Calculated properties

rhombohedral Sb2STe2 in R3m, #160, 2D sheet, 3L by PBE+D3(BJ) (remark: doubtful) → VBM depth below vacuum 4.0 eV
trigonal ordered Sc0.5Ga0.5N(11-20) in P3m1, #156, 5.0 Å thick film by PW91 → VBM depth below vacuum 4.5 eV